Task: estimate the r2SCAN+rVV10 result for MoCl5 adsorbed on a full inhibitor layer of acetylacetone (enol) (bound by Hacac + OH* → C5H7O2* + H2O; 3.1 per nm²), less one molecule per cell, on amorphous Ta$_{2}$O$_{5}$ with 4.7×10¹⁴ OH/cm² (1.27 nm² cell) (remark: one patch of a glass that a learned potential made; the slab has a lower form).
Answer: shortest adsorbate–surface Cl–H distance (Cl of the adsorbate, H of the surface) 2.46 Å, shortest adsorbate–surface Mo–O distance (Mo of the adsorbate, O of the surface) 2.14 Å, Δz of the precursor's Mo from the undisturbed layer's top heavy atom, positive above it -1.8 Å and Bader net charge of the adsorbate -0.18 e

Q: What does r²SCAN give for Ti migration by the interstitial mechanism in monoclinic HfO2 in P21/c (path: the lowest for long-range travel along one line, charge +2) (remark: a change of spin could lower the barrier; a doubtful electronic state; not checked against measurements)?
A: The diffusion barrier at -1.5% volume change under isotropic (hydrostatic) strain is 3.067 eV, the diffusion barrier at +1.5% volume change under isotropic (hydrostatic) strain is 2.654 eV, the migration barrier E$_{m}$ (ε$_{biaxial}$ = -2%, (001) plane) is 2.934 eV, the migration barrier E$_{m}$ (ε$_{biaxial}$ = +2%, (001) plane) is 2.677 eV, the activation energy for migration with uniaxial stress along [100] giving -1% strain is 2.961 eV and the activation energy for migration with uniaxial stress along [100] giving +1% strain is 2.755 eV.

Task: estimate the optB86b-vdW on r2SCAN geometries result for Zn diffusion via vacancies in orthorhombic nickel monosilicide in Pnma, orthorhombic (on Si's site, paired with a vacancy of Si, axes b < a < c, rich limits set by the pure elements or spontaneous vacancies, ignoring other compounds) (remark: the same calculation in r2SCAN missed its lab check; diffusion in real samples may be far faster).
Answer: E$_{a}$ for diffusion, equilibrium c$_{v}$, Ni-rich 2.21 eV and E$_{a}$ for diffusion, equilibrium c$_{v}$, Si-rich 3.19 eV

Task: estimate the RPBE//rev-vdW-DF2 result for Ti(CH$_{3}$)Cl$_{2}$(a) → TiCl$_{2}$(a) + CH$_{3}$(a) on the Si-terminated (111) surface of TiSi$_{2}$ with the C54 structure (remark: this method puts whole depositions too far uphill; a pose that displaces a surface atom is lower).
Answer: reaction energy with each species adsorbed separately -0.68 eV

Task: estimate the r2SCAN+rVV10 result for adsorbed SiCl(CH3)3 on the bare (100) facet of TiN (coverage 0.86 per nm², intact) (remark: this method missed its lab check; at best metastable, as a reacted form is lower in r2SCAN+rVV10).
Answer: E$_{ads}$ (negative for stable adsorption) -0.70 eV

Task: estimate the r2SCAN-D4//ωB97X-D3(BJ) result for the gas-phase dissociative electron attachment e⁻ + BH2(NEtMe) → BH(NEtMe) + H⁻ (remark: not checked against measurements).
Answer: thermochemical threshold at 0 K 3.61 eV

Q: What does vdW-DF2 give for Cr(CO)6 adsorbed on bare NiAl(110) (coverage 1.08 per nm², intact) (remark: at best metastable, as a reacted form is lower in r2SCAN+rVV10)?
A: The shortest bond from adsorbate C to surface Ni is 1.92 Å.

Task: estimate the transition-state theory on ωB97M(2)//PBE0-D3(BJ) result for the gas-phase reaction InMe2(NHtBu) → InMe2(NH2) + Me2C=CH2 (remark: not checked against measurements).
Answer: log10 k∞ (s⁻¹) at 200 °C -17.1, log10 k∞ (s⁻¹) at 300 °C -11.8 and log10 k∞ (s⁻¹) at 400 °C -8.0

Q: What does r2SCAN + Kubo-Greenwood on PBEsol geometries give for randomly distributed Si vacancies in tetragonal ditantalum silicide in I4/mcm, tetragonal (6.2 per 100 lattice sites, or 19% of the Si sites, atoms at rest, averaged over directions) (remark: not checked against measurements; spin-orbit coupling, which is left out, would probably raise it)?
A: The residual electrical resistivity is 104 μΩ-cm and the specific residual resistivity of the defects ρ$_{0}$/c is 17 μΩ cm per % of sites.

Task: estimate the RPBE//rev-vdW-DF2 result for SiBr2Cl2 adsorbed on Si-terminated tetragonal WSi2(112) (remark: the same calculation in rev-vdW-DF2 missed its lab check).
Answer: adsorption energy (negative values indicate binding) 0.26 eV and formation energy referenced to gas-phase HCl, SiH$_{4}$, HBr and H$_{2}$ -2.42 eV

Q: What does r²SCAN give for the 13 O atoms (those within 4 Å of the defect) at an O vacancy holding one H (charge +1; as H on metal; the missing O was bonded to 2 In and 1 Ga; nearest metals In at 2.0 Å, Ga at 2.0 Å, In at 2.1 Å, Ga at 3.0 Å and In at 3.5 Å) in amorphous InGaZnO$_{4}$ with a low mass density of 5.24 g cm⁻³ (remark: not checked against measurements; a learned potential made the glass; without the cell's charged background, about 0.2 eV higher per unit of positive charge)?
A: The mean initial-state O 1s core-level shift (CLS) in binding energy vs. the same atoms without the defect is 0.05 eV.

Q: What does ωB97M-V//ωB97X-D3(BJ) give for the gas-phase dissociative electron attachment e⁻ + InH2(SMe) → InH(SMe)⁻ + H (remark: not checked against measurements)?
A: The thermochemical threshold at 0 K is 1.08 eV.

Q: What does HSE give for the H$_{\mathrm{i}}$–v$_{\mathrm{O}}$ pair in hexagonal germanium dioxide (charge 0, spin 1/2, about C1 symmetry, nucleus: Ge with 3 O at 1.79 to 1.81 Å, with the most spin) (remark: this charge is never the stable one)?
A: The ⁷³Ge quadrupolar coupling constant is 34.8 MHz, the quadrupolar asymmetry parameter η$_{Q}$ is 0.21, the Voronoi spin population of the atom is 0.384 electrons, the atomic s spin population ρ$_{s}$ (PAW sphere) is 0.188 electrons, the local p-channel spin population (PAW-sphere projection) is 0.104 electrons and the N$_{d}$↑ − N$_{d}$↓ in the atom's PAW sphere is 0.002 electrons.

Q: What does r²SCAN give for the (301)[010] symmetric tilt grain boundary in β-Sn (remark: r2SCAN puts another bulk phase lower; may depend on the cell's size)?
A: The largest interstitial site radius, taken to the nearest atomic centre rather than the atom's surface is 2.34 Å.

Q: What does r2SCAN with semicore states give for an O atom (bonded to 3 In and 1 Zn at 1.96 to 2.28 Å) in a-In–Ga–Zn–O with cation ratio In:Ga:Zn = 5:1:3 (defect-free, quenched sample 2) (remark: such values missed their lab check; a learned potential made the glass)?
A: The ¹⁷O QCC (C_Q) is -1.43 MHz.

Task: estimate the ωB97M-V//r2SCAN+rVV10 with a CCSD(T) cluster correction result for the reaction O-SiMe2(NMe2)* + OH → O-SiMe(NMe2)(CH2)* + H2O (hydrogen abstraction by a radical; following O-H* + SiMe2(NMe2)2 → O-SiMe2(NMe2)* + HNMe2; the grafted Si is bonded to one O of the surface) on hydroxylated α-cristobalite SiO$_{2}$(101) with 4.9 single silanols per nm² (1.63 nm² cell) (remark: not checked against measurements).
Answer: ΔE$_{rxn}$ from the separated reactants to the separated products -0.72 eV, reaction energy ΔE, separated reactants → adsorbed products (before desorption) -0.85 eV and product desorption energy 0.13 eV